Computed values

ordered Ga0.25Al0.75N (#6), Pm-type order, 33% pairs of dissimilar atoms | DFT (LDA) (remark: doubtful: it includes the strain energy of another functional's geometry) | total energy minus that of the Pmc21 configuration in which 42% of pairs are unlike: 1.645 meV per atom